Simulation summary

CHGNet 0.3.0 (machine-learned potential) run on rhombohedral B5PAsSb3 in R3m, -1.5% (10-10) biaxial strain (remark: without LO-TO splitting) finished: highest zone-center phonon frequency = 794 cm⁻¹
mTASK run on orthorhombic B4PAsSb2 in Pmm2 finished: mean electron effective mass = 0.31 electron masses